Simulation summary

La8CuTe7 (Fm-3m), (100) surface; RPBE (remark: on the La4CuTe3 side of (100), with the saddle 0.95 eV below the gas); barrier to splitting gaseous N2 in RPBE 0.00 eV
cubic LiLa4Tl3(110) surface (No. 229); RPBE (remark: on the LiLa2Tl side of (110), nearest to Li); barrier to splitting gaseous N2 in RPBE 0.04 eV
hexagonal LaRu3B2(11-21) surface (No. 191); RPBE (remark: on (11−21), next to B, La and Ru); barrier to splitting gaseous N2 in RPBE 0.23 eV; energy of N2's fragments side by side in RPBE -1.36 eV
Y3Ru2In (Cmcm), (110) surface; RPBE (remark: on (110), nearest to Y); barrier to splitting gaseous N2 in RPBE 0.05 eV
trigonal Fe8Ga(0001) surface (No. 164); RPBE (remark: on (0001), next to Fe); barrier to splitting gaseous N2 in RPBE 0.45 eV; barrier to splitting adsorbed N2 in RPBE 0.59 eV; transition-state energy for splitting N2 in RPBE 0.45 eV; energy of N2's fragments side by side in RPBE -0.48 eV
orthorhombic Sm3Ru2GaGe2(010) surface (No. 63); RPBE (remark: on (010), nearest to Ga); barrier to splitting gaseous N2 in RPBE 0.54 eV; barrier to splitting adsorbed N2 in RPBE 1.15 eV; transition-state energy for splitting N2 in RPBE 0.54 eV; energy of N2's fragments side by side in RPBE -1.62 eV
monoclinic U3Hf5C8(001) surface (No. 12); RPBE (remark: on (001), next to C and U); barrier to splitting gaseous N2 in RPBE 0.58 eV; energy of N2's fragments side by side in RPBE -1.61 eV
Ni30OsSi9 (I4/m), (211) surface; RPBE (remark: on the Ni15OsSi4 side of (211), next to Ni and Os); barrier to splitting gaseous N2 in RPBE 1.68 eV; barrier to splitting adsorbed N2 in RPBE 2.22 eV; transition-state energy for splitting N2 in RPBE 1.68 eV; energy of N2's fragments side by side in RPBE -0.35 eV
orthorhombic LaNiCu(101) surface (No. 62); RPBE (remark: on (101), next to Cu, La and Ni); barrier to splitting gaseous N2 in RPBE 0.32 eV; barrier to splitting adsorbed N2 in RPBE 0.77 eV; transition-state energy for splitting N2 in RPBE 0.32 eV; energy of N2's fragments side by side in RPBE -1.32 eV
orthorhombic ThOs2Si(010) surface (No. 63); RPBE (remark: on the Th side of (010), next to Th); barrier to splitting gaseous N2 in RPBE 0.05 eV
rhombohedral Zr3Ru4Bi(0001) surface (No. 166); RPBE (remark: on the Ru side of (0001), nearest to Ru); barrier to splitting gaseous N2 in RPBE 0.01 eV
TmZrGa4 (I-4m2), (001) surface; RPBE (remark: on the Tm side of (001), next to Ga and Tm); barrier to splitting gaseous N2 in RPBE 0.34 eV; barrier to splitting adsorbed N2 in RPBE 0.63 eV; transition-state energy for splitting N2 in RPBE 0.34 eV; energy of N2's fragments side by side in RPBE -1.58 eV
hexagonal HfCo3B2(11-21) surface (No. 191); RPBE (remark: on (11−21), next to Co and Hf); barrier to splitting gaseous N2 in RPBE 0.39 eV
orthorhombic YTh2GeSi4(001) surface (No. 43); RPBE (remark: on the first side of (001), next to Si, Th and Y); barrier to splitting gaseous N2 in RPBE 1.32 eV; energy of N2's fragments side by side in RPBE -1.36 eV
cubic La4AlTe3(100) surface (No. 221); RPBE (remark: on the La2AlTe side of (100), next to La); barrier to splitting gaseous N2 in RPBE 0.21 eV
monoclinic W2Os3Ir3(001) surface (No. 11); RPBE (remark: on (001), next to Os); barrier to splitting gaseous N2 in RPBE 1.48 eV; barrier to splitting adsorbed N2 in RPBE 1.68 eV; transition-state energy for splitting N2 in RPBE 1.48 eV
orthorhombic La4N3F(201) surface (No. 65); RPBE (remark: on (201), next to La and N); barrier to splitting gaseous N2 in RPBE 1.05 eV; transition-state energy for splitting N2 in RPBE 1.05 eV
monoclinic Ba12Ni2Bi5Te(10-1) surface (No. 6); RPBE (remark: on the BaNi side of (10−1), next to Ba and Ni); barrier to splitting gaseous N2 in RPBE 0.36 eV; barrier to splitting adsorbed N2 in RPBE 1.07 eV; transition-state energy for splitting N2 in RPBE 0.36 eV; energy of N2's fragments side by side in RPBE -1.36 eV
orthorhombic CrNb14O15(001) surface (No. 47); RPBE (remark: on the CrNbO side of (001), next to Cr and Nb); barrier to splitting gaseous N2 in RPBE 0.29 eV; barrier to splitting adsorbed N2 in RPBE 1.25 eV; transition-state energy for splitting N2 in RPBE 0.29 eV; energy of N2's fragments side by side in RPBE -2.92 eV
orthorhombic TiTa2WP4(001) surface (No. 25); RPBE (remark: on the Ti side of (001), with the saddle 0.44 eV below the gas); barrier to splitting gaseous N2 in RPBE 0.00 eV
orthorhombic WMo2B2(001) surface (No. 59); RPBE (remark: on (001), next to B and Mo); barrier to splitting gaseous N2 in RPBE 1.09 eV; barrier to splitting adsorbed N2 in RPBE 1.84 eV; transition-state energy for splitting N2 in RPBE 1.09 eV; energy of N2's fragments side by side in RPBE -0.43 eV
orthorhombic ordered LaGe0.5Si1.5(112) surface (No. 44); RPBE (remark: on the Si side of (112), next to La and Si); barrier to splitting gaseous N2 in RPBE 1.48 eV
orthorhombic Ta2WB2(001) surface (No. 59); RPBE (remark: on (001), nearest to Ta); barrier to splitting gaseous N2 in RPBE 0.01 eV
YRh2 (P63/mmc), (10-10) surface; RPBE (remark: on (10−10), next to Rh and Y); barrier to splitting gaseous N2 in RPBE 0.51 eV; barrier to splitting adsorbed N2 in RPBE 1.42 eV; transition-state energy for splitting N2 in RPBE 0.51 eV; energy of N2's fragments side by side in RPBE 0.13 eV
orthorhombic ScCoSi(101) surface (No. 62); RPBE (remark: on (101), next to Co, Sc and Si); barrier to splitting gaseous N2 in RPBE 0.07 eV; barrier to splitting adsorbed N2 in RPBE 1.03 eV; transition-state energy for splitting N2 in RPBE 0.07 eV; energy of N2's fragments side by side in RPBE -0.55 eV
monoclinic Fe3GaB(001) surface (No. 12); RPBE (remark: on (001), next to Fe and Ga); barrier to splitting gaseous N2 in RPBE 2.39 eV; energy of N2's fragments side by side in RPBE 0.50 eV; transition-state energy for splitting N2 in RPBE 2.39 eV
monoclinic Pr12N7F2(001) surface (No. 12); RPBE (remark: on (001), next to Pr); barrier to splitting gaseous N2 in RPBE 0.57 eV; barrier to splitting adsorbed N2 in RPBE 1.79 eV; transition-state energy for splitting N2 in RPBE 0.57 eV; energy of N2's fragments side by side in RPBE -0.47 eV
LaCoAl2 (Cmcm), (010) surface; RPBE (remark: on (010), next to La); barrier to splitting gaseous N2 in RPBE 0.07 eV
orthorhombic LaNiZn(101) surface (No. 62); RPBE (remark: on (101), next to La, Ni and Zn); barrier to splitting gaseous N2 in RPBE 0.12 eV; barrier to splitting adsorbed N2 in RPBE 0.63 eV; transition-state energy for splitting N2 in RPBE 0.12 eV; energy of N2's fragments side by side in RPBE -1.69 eV
tetragonal MnFe5Al2(112) surface (No. 115); RPBE (remark: on (112), next to Fe and Mn); barrier to splitting gaseous N2 in RPBE 0.42 eV; barrier to splitting adsorbed N2 in RPBE 0.84 eV; transition-state energy for splitting N2 in RPBE 0.42 eV; energy of N2's fragments side by side in RPBE -0.98 eV
orthorhombic La2Pd2Al(001) surface (No. 71); RPBE (remark: on (001), nearest to Al); barrier to splitting gaseous N2 in RPBE 0.98 eV; barrier to splitting adsorbed N2 in RPBE 1.35 eV; transition-state energy for splitting N2 in RPBE 0.98 eV; energy of N2's fragments side by side in RPBE -1.66 eV
tetragonal LaMnSi(001) surface (No. 129); RPBE (remark: on (001), next to La and Si); barrier to splitting gaseous N2 in RPBE 0.92 eV; barrier to splitting adsorbed N2 in RPBE 1.22 eV; transition-state energy for splitting N2 in RPBE 0.92 eV